Calculated properties

When Cu$_{2}$MgGeTe$_{4}$ in I$\bar{4}$2m (carriers: holes) is calculated with HSE06, the m$_{h}$* in the lightest direction (HSE06) is 0.41 m_0, the HSE06 hole effective mass along the heaviest direction is 0.47 m_0, the assured hole DOS mass m$_{dh}$ calculated with the HSE06 hybrid functional is 0.58 m_0, the hole Fermi surface complexity factor (HSE06) is 1.5, the assured p-type complexity factor at the HSE06 level is 1.5 and the HSE06 minimum direct VB1–VB2 splitting near the VBM is 0.01 eV.